DFT results

Q: What does r2SCAN+rVV10 on rescaled rev-vdW-DF2 geometries give for a subsurface H interstitial at the Rh(211) stepped surface (least strongly bound atom of the H adlayer (9.9 nm⁻², 7 per cell), lowest-energy site at a depth of 2.15 to 4.3 Å, other adatoms remaining on the surface) (remark: the same calculation in rev-vdW-DF2 missed its lab check on pure metals; the slab may have a lower magnetic state)?
A: The energy difference ΔE with respect to H at the surface adsorption site is 0.75 eV.

Task: estimate the r2SCAN+rVV10 on rescaled rev-vdW-DF2 geometries result for subsurface hydrogen occupying an interstitial position in Al-terminated Al3Ti(110) (least tightly bound of 7 adsorbed H per cell (10.0 per nm²), incorporated at its most favorable site up to 2.15 Å into the slab, with the others kept on the surface) (remark: the same calculation in rev-vdW-DF2 missed its lab check on pure metals).
Answer: energy difference ΔE with respect to H at the surface adsorption site 0.34 eV

Task: estimate the RPBE on rescaled rev-vdW-DF2 geometries result for H at a subsurface interstitial site of the Ni/Si-terminated NiSi(010) surface (axes b < a < c, weakest-bound atom of a 10.4 H atoms/nm² adlayer (6 per cell), rest left on the surface, most stable site within 2.15 Å below the surface) (remark: the same calculation in rev-vdW-DF2 missed its lab check on pure metals).
Answer: energy difference ΔE with respect to H at the surface adsorption site 0.85 eV